Calculated properties

HfWRe2N6 (C2221), (023) surface / r²SCAN (remark: may be polar) / surface formation energy: 2.44 J m-2
Cd6InSb4I3 (I-4m2), (001) surface / r2SCAN+rVV10 (remark: may be polar) / surface formation energy: 0.62 J m-2